Li2TaOsO6 in No. 146, biaxial ε∥ = +1.2%, (0001) plane | PBE | strain normal to the (0001) plane: -0.981 %
rhombohedral LiNbO3 in No. 161, biaxial ε∥ = -1.5%, (0001) plane | PBE | strain normal to the (0001) plane: 0.869 %
LiPt2Sn in No. 194, biaxial ε∥ = +0.75%, (0001) plane | r2SCAN | strain normal to the (0001) plane: -0.847 %
CdB2HfO6 in No. 148, biaxial ε∥ = +2.4%, (0001) plane | PBEsol | strain normal to the (0001) plane: -2.905 %
hexagonal-diamond Ge, biaxial ε∥ = +1.2%, (0001) plane | PBEsol | strain normal to the (0001) plane: -0.401 %
HfTa2WC4 in R3m, -2% biaxial strain in the (0001) plane | r2SCAN | strain normal to the (0001) plane: 1.375 %
TiPdGe in P-62m, -2% biaxial strain in the (0001) plane | PBEsol | strain normal to the (0001) plane: 2.561 %
WMo3S3Se5 in P3m1, -3% biaxial strain in the (0001) plane | PBE+D3(BJ) | strain normal to the (0001) plane: 1.160 %